Computed values

- N1 Pd4 Tc2 in #156: GGA-PBEsol electron-phonon-coupling-weighted log-average phonon energy 20.0 meV, clean-limit London penetration depth 46 nm, superconducting coherence length in the clean limit 791 nm, relative width of the superconducting gap distribution on the Fermi surface 205 %, twice the first moment of the Eliashberg function α²F(ω) 283 meV²
- Mo4 Ta1 Ti2 in #166: r²SCAN theoretical density 9.79 g cm⁻³, decomposition energy (negative if stable) 5 meV atom⁻¹, atomization energy per atom 5.84 eV atom⁻¹, density of states at the Fermi level 1.01 per eV per atom
- Ba1 Ga1 Sn1 in #186: r2SCAN, from the Fermi surface mean plasma energy ħω_p 3.10 eV
- Sb3 Sc2 Ti1 in #166: GGA-PBEsol 300 K nanowire resistivity for a square cross section 8 nm on a side 56.7 micro-ohm cm
- Gd1 H4 Zr1 in #123: r²SCAN theoretical density 6.62 g cm⁻³, decomposition energy (negative if stable) 9 meV atom⁻¹, atomization energy per atom 3.85 eV atom⁻¹, density of states at the Fermi level 0.14 per eV per atom
- LiZnPS<sub>4</sub> (lithium zinc thiophosphate) in #82, start: HSE06: G0W0@HSE06 (with r2SCAN's spin-orbit coupling added) lowest direct QP gap from one-shot GW on HSE06 with spin-orbit interaction included 5.27 eV, difference between the lowest direct and fundamental band gaps (E<sub>dir</sub> − E<sub>g</sub>) from G₀W₀ on top of HSE06, including SOC 0.43 eV
- CsPaO3 in Pm-3m: r²SCAN magnetization M 0.00 μB per atom
- LiScIrAl in F-43m: anisotropic Eliashberg theory in PBEsol anisotropic Eliashberg T<sub>c</sub> 0.5 K
- MoOBr<sub>2</sub> (molybdenum oxide dibromide) in #12: r2SCAN, for the best-conducting or the mean polarisation energy ħω_pl of the lowest plasma resonance (highest-conductivity or mean polarisation) 2.13 eV
- Zr<sub>2</sub>CBr<sub>2</sub> MXene: r2SCAN+rVV10 theoretical density 5.87 g cm⁻³, decomposition energy (negative if stable) -105 meV atom⁻¹, atomization energy per atom 5.99 eV atom⁻¹, density of states at the Fermi level 0.23 per eV per atom
- Cl1 La1 Te1 in #129: DD-r2SCANH with spin-orbit coupling bandgap difference (lowest direct − fundamental, DD-r2SCANH) 0.00 eV
- Ge1 Li2 in #164: GGA-PBEsol theoretical density 3.27 g cm⁻³, density of states at the Fermi level 0.21 per eV per atom
- sodium tin bromide NaSnBr3 in P31c: r2SCAN, of the electrons alone, at long wavelengths linear birefringence 0.042, refractive index 2.113
- Cl6 Cs1 Hf1 K1 in #216: DD-r2SCANH with spin-orbit coupling calculated energy band gap 7.37 eV
- C2 Ti1 W1 in #166: r²SCAN solar absorptivity of a planar surface 40 %, −ε′/ε″ (633 nm) 0.14, R(633 nm) 47 %, reflectivity difference ΔR between polarisations at λ = 633 nm 6 points, ratio of the second-largest to the largest principal plasma energy 1, daylight transmittance at a film thickness of 10 nm 37 %
- As2 Ba1 Li2 in #139: HSE calculated E<sub>g</sub>^dir 1.05 eV